{"compound": "CdZn5O6", "space_group": "Pm", "system": "manganese replacing zinc (Mn_Zn) (site 4 of 5), substitution level 1/10", "method": "GGA-PBEsol", "remark": "doubtful: the moment doesn't fit the electron count, so bands are partly filled on this k-mesh", "total spin moment per cell [μ_B]": 4.889, "max. atomic spin moment ms [μ_B]": 3.817}
{"compound": "NbMnRh6", "space_group": "P4/mmm", "system": "tungsten replacing niobium (W_Nb), substitution level 1/4", "method": "r²SCAN", "electronic density of states near the Fermi level (within about 0.4 eV) [states/eV per atom]": 0.854, "spin polarization near the Fermi level [%]": 14.93, "total spin moment per cell [μ_B]": 15.3, "max. atomic spin moment ms [μ_B]": 3.972}